DFT results

Ni2Pd4Ge3 [Amm2, orthorhombic]
functional: LDA
electronic DOS in a window of about ±0.2 eV centered on the Fermi energy: 0.350 states/eV per atom

Li2SbNbO6 [P4/m]
functional: r²SCAN
E_f: -2.2 eV atom⁻¹

ZnS [F-43m, cubic], same cell size and shape as ZnSe
functional: GW (G0W0@PBEsol)
calculated band gap: 2.6 eV
experiment: unstrained ZnS (sphalerite, F-43m): band gap = 3.7 eV (0 K)

TaNbN2 [P-6], +3% uniaxial strain along [0001]
functional: PBE+rVV10L
electronic DOS in a window of about ±0.4 eV centered on the Fermi energy: 0.137 states/eV per atom

Ru2TiLaO6 [R3, rhombohedral]
functional: GGA-PBE
magnetic moment: 0.1 μB/atom

ZrHfAl4C5 [R3m, rhombohedral], (0001)-plane biaxial strain: -3%, cell clamped out of plane
functional: GGA-PBEsol
electronic DOS in a window of about ±0.4 eV centered on the Fermi energy: 0.154 states/eV per atom
total energy per atom referenced to zero strain: 36.84 meV atom⁻¹
avg. in-plane stress (+ = tension): -17.76 GPa

FeRuTe4 [P2/m, monoclinic], uniaxial strain ∥ [010]: +1%
functional: LDA
atomic volume: 21 Å³/atom

Al3In3P5As [P3m1, trigonal]
functional: GFN1-xTB (tight binding)
bulk modulus B: 67 GPa

TiCaO2Se [Amm2, orthorhombic]
functional: GGA-PBE
atomic volume: 17 Å³/atom

PtFeSi4 [R-3m, rhombohedral], same cell size and shape as FeNiSi4
functional: GGA-PBE
calculated band gap: 0.0 eV

In2CuAgNi4 [Pm, monoclinic]
functional: GGA-PBEsol
average distance from the In site to its 12 nearest neighbors: 2.694 Å

AlBaSiH [P3m1, trigonal], +3% isotropic strain within the (10-10) plane
functional: PET-OMAD-S+D3(BJ) (machine-learned potential)
remark: without LO-TO splitting
highest Γ-point phonon frequency: 1220 cm⁻¹